At the r2SCAN+rVV10 level, Bi2CdGeS6 (Pmn21) shows a theoretical bandgap energy of 2.13 eV.

Experiment gives SiO2 (phase not stated) a band gap of 9.0 eV (300 K). According to GW (G0W0 from r2SCAN), alpha-cristobalite SiO2 (P41212) has a theoretical bandgap energy of 9.60 eV.

At the DD-r2SCANH with spin-orbit coupling level, ordered Ge0.2Si0.8C (I-4) shows a theoretical bandgap energy of 2.65 eV.

At the HSE06 level, magnesite (MgCO3) shows a theoretical bandgap energy of 7.18 eV.

At the r2SCANh level, BaThAlP3 (Pnma) shows a theoretical bandgap energy of 0.97 eV.

At the HSE06 level, Li2SrSn2Te4 (R-3m) shows a theoretical bandgap energy of 1.66 eV.

According to G0W0 with spin-orbit coupling, CsIn2GaSb2Te2 (I-4m2) has a theoretical bandgap energy of 0.85 eV.

In experiments on InGaO3 (β-Ga2O3 type, C2/m), the band gap is 3.3 eV (approximate). At the HSE06 level, InGaO3 (Pna21) shows a theoretical bandgap energy of 3.27 eV.